diamond-cubic Ge in Fd-3m, Co on Ge's site, at the measured lattice, charge -2, spin 3/2, about Td symmetry, nucleus: Ge with 1 Co at 2.35 Å and 3 Ge at 2.45 Å, 2.35 Å from the atom with the most spin, mean of 4 alike | PBEsol on HSE06 geometries (remark: the isotropic part lacks core polarization) | isotropic hyperfine coupling A_iso of the ⁷³Ge nucleus -13.2 MHz | anisotropic ⁷³Ge hyperfine coupling constant b (A∥ = a + 2b) -0.69 MHz
Sb_3 on clean RuAl(110), before reaction with the surface | r2SCAN+rVV10 (remark: this method missed its lab check; the program warned about an electronic state; the slab's magnetism may be an artefact) | energy difference between heaped or upright and flat-lying structures (former minus latter) 2.79 eV
hexagonal gallium nitride, complex formed by calcium incorporated on the gallium sublattice and an interstitial beryllium atom, charge +1, atom: N with 1 Be at 1.59 Å, 3 Ga at 1.98 Å and 1 Ca at 2.29 Å, 1.6 Å from the defect | r2SCAN ΔSCF (remark: such values missed their lab check) | N 1s core-level shift relative to the perfect crystal 0.46 eV | N 1s BE shift due to initial-state effects, relative to the perfect lattice 0.27 eV | final-state relaxation contribution to the N 1s BE shift from the perfect-lattice value 0.19 eV
clean Cu2O(111) slab, C atom (in CH3AlCl; bonded to 3 H and Al) of reacted AlMe2Cl (split into CH3AlCl (on Cu and O) and CH3O (with O from the slab, with no bond to the surface)), surface coverage 0.81 nm⁻² | r2SCAN ΔSCF on r2SCAN+rVV10 geometries (remark: not checked against measurements; another termination may be more stable; the surface is metastable, as it has a lower form; other products may be lower) | shift in C 1s binding energy from that of C bonded to 3 H and Al in gas-phase dimethylaluminum chloride (DMAC) -0.87 eV | initial-state contribution to the C 1s core-level shift relative to C bonded to 3 H and Al in gaseous AlMe2Cl 0.39 eV | C 1s core-level shift, final-state (screening) term, referenced to C bound to 3 H and Al in gaseous Al(CH3)2Cl -1.26 eV
zircon-type ZrSiO4, palladium incorporated on the zirconium sublattice | HSE (remark: less sure for a partly filled d or f shell; the host's gap may be too narrow) | ε(0/-) − Ev 1.76 eV | Ec − ε(0/-) 4.70 eV | ε(-/2-) − Ev 2.84 eV | Ec − ε(-/2-) 3.62 eV | ε(2-/3-) − Ev 4.82 eV | Ec − ε(2-/3-) 1.64 eV
bare (100) facet of NiO, reaction NiCl2* + NH3(g) → NiCl2(NH3)* at a top Ni atom (originally bonded to 5 O), lateral cell area of 1.38 nm² | r2SCAN+rVV10 (remark: not checked against measurements) | ΔE of ligand uptake -1.11 eV
third intermediate in the aqueous cleavage of the Si-Si bond of SiH3-SiH3 (a cluster model of silicon) by F⁻, 6 further explicit waters, etchant at 1 mol/L, associative path; at this point: with the bond broken and a new group on the center | ωB97M-V/SMD//B3LYP-D4 | IAO charge on the central Si atom 1.06 e | IAO charge on the leaving Si -0.28 e
cubic tantalum carbide (TaC) in Fm-3m, freestanding nanowire (growth direction [110], diameter 1.04 nm), 24 atoms/cell, cell formula Ta12C12 | PBEsol + non-self-consistent spin-orbit coupling on rescaled r2SCAN geometries | electronic density of states at the Fermi energy, N(EF) 0.555 states/(eV atom)
bare (001) surface of monoclinic HfO2, N atom (in C3H10NSi; bonded to H and Si, and to 2 Hf of the surface) of reacted SiMe3(NHSiMe3) (split into C3H10NSi (on Hf) and C3H9Si (on O)), surface coverage 0.95 nm⁻² | PBEsol ΔSCF on r2SCAN+rVV10 geometries (remark: its lab check passed, but had no case like this; the surface is metastable, as it has a lower form; other products may be lower) | N 1s BE (vs. E_vac of the adsorbate-free surface, one-point calibration to experiment) 402.86 eV
normal spinel magnesium aluminate, interstitial cobalt atom, μi = μi(pure element) for every species | HSE (remark: a lower state may be missing; a hybrid suits this metal reservoir poorly; not checked against measurements) | energy of defect formation with the Fermi level at the gap centre 3.79 eV | defect charge state q (EF at midgap) 2 e | formation energy at the VBM for charge state +3 -4.31 eV | formation energy at the VBM for charge state +2 -3.39 eV | formation energy at the VBM for charge state +1 0.51 eV | formation energy at the VBM for charge state 0 6.85 eV
InAlP2 (P-4m2) with Se on 3.12% of the P sites (6.8×10²⁰ cm⁻³), ordered alloy, periodic array of neutral dopants, at the undoped r2SCAN lattice, no spin-orbit coupling | r²SCAN (remark: not checked against measurements) | zone-folding-corrected Fermi velocity ratio vF(doped)/vF(undoped band) 1 | fraction of spectral weight remaining in the unfolded band at the Fermi surface (FS) 89 % | proportion of the band's wavefunction weight on Se sites at E = EF 2.9 % | replaced-atom character of the undoped band at the Fermi surface 1.2 %
amorphous In-Ga-Zn oxide (In:Ga:Zn = 1:3:2), O atom (bonded to 1 In, 2 Ga and 1 Zn at 1.85 to 2.42 Å), defect-free, quenched sample 8 | r²SCAN (remark: such values missed their lab check; a learned potential made the glass) | electric quadrupole coupling constant C_Q of the O-17 nucleus 2.96 MHz | η (EFG) 0.88